First-principles data

Calculations on a free-standing (001) film of 6 cation layers cut from polar orthorhombic (Pca21) ZrO2 (polar axis c, 1×2 cell, with 2 × (OH⁻ added on the positive face and H⁺ added on the negative face), doped with 1 Ca for Zr and 1 O vacancy per 53 Å² cell, dopants in the outermost cation layer at the polarization's positive face) with one-shot HSE06 on r2SCAN+rVV10 orbitals and geometries (remark: the same calculation in r2SCAN+rVV10 missed its lab check; the doped film is only metastable; includes a rearrangement of a face with the dopants in the middle) yield a segregation energy from the film's middle (negative if favorable) of -0.345 eV per Ca.